Computed values

[GFN1-xTB (tight binding)] Nb2WMoSe8 (Imm2) (remark: without LO-TO splitting): highest zone-center phonon frequency = 292 cm⁻¹
[MACE-MPA-0 (machine-learned potential)] CsGeBrI2 (Cm): volume = 44.3 Å³ per atom
[TPSS] Ba2AlTaO6 (#123), shear strain of +5.4% between the [100] and [001] directions (remark: doubtful): mean electron effective mass = 0.43 electron masses
[DFT (PBE)] Pd3Cu3Al2 (R-3m), at 4 GPa: density of states within about 0.2 eV of the Fermi level = 0.356 states/eV per atom
[DFT (PBEsol)] MgZnO2 (Cm), +2.4% uniaxial strain along [010], other dimensions held (remark: doubtful): hole mass (harmonic mean over directions) = 0.880 m_e
[DFT (PBE)] Zr3MoN4 (#65) (remark: doubtful: it includes the strain energy of another functional's geometry): formation energy = -1.56 eV per atom
[PET-OMat-S (machine-learned potential)] NiPd (#164), [1-100] axis strained uniaxially by -2.25%: volume = 13.2 Å³ per atom
[DFT (PBEsol)] cubic BAs (#216), shear strain of +2.25% between the [001] and [110] directions: static dielectric constant = 10.0